| Compound | Theory | Os-P distance to the leaving ligand in the reactant [Å] | Total Wiberg-Mayer bond order to the leaving ligand | Relaxed force constant of the bond that breaks [N/m] | Bader charge on the leaving ligand in the reactant [e] | Electronic dissociation energy to unrelaxed fragments [kJ/mol] |
|---|---|---|---|---|---|---|
| the gas-phase reaction Os(PF3)4 → Os(PF3)3 + PF3 | PBE0-D3(BJ) | 2.237 | 0.78 | 236 | 0.02 | 265 |